Computed values

formula, space group, system, method, remark, result
Hf2SnPtSe8, P2/m, -2.4% uniaxial strain along [100], rVV10, -, "density of states within about 0.4 eV of the Fermi level 0.281 states/eV per atom; energy relative to the unstrained cell 3.131 meV/atom; uniaxial stress, positive in tension -1.603 GPa"
Ti3Mo2Zr3C8, "P3m1, trigonal", -, SCAN, -, density of states within about 0.4 eV of the Fermi level 0.514 states/eV per atom
Co4Ni, I4/m, -, hybrid DFT (HSE06), doubtful: the cell isn't fully relaxed, density of states within about 0.4 eV of the Fermi level 0.400 states/eV per atom; spin polarisation near the Fermi level -48.59 %; largest spin moment on one atom 2.072 μB
Zr2HfNbSe8, C2/m, -, DFT (r2SCAN), -, density of states within about 0.4 eV of the Fermi level 0.338 states/eV per atom
SnSi11, "P3m1, trigonal", -, DFT (r2SCAN), -, density of states within about 0.4 eV of the Fermi level 0.079 states/eV per atom
SnW4S3Se7, "P3m1, trigonal", -, r2SCAN+rVV10, -, density of states within about 0.4 eV of the Fermi level 0.367 states/eV per atom
Ti4CuAgAl6, "C2/m, monoclinic", -, r2SCAN+rVV10, -, density of states within about 0.4 eV of the Fermi level 0.481 states/eV per atom
Mg2Pd2Al, "C2/m, monoclinic", -, LAK, -, density of states within about 0.4 eV of the Fermi level 0.333 states/eV per atom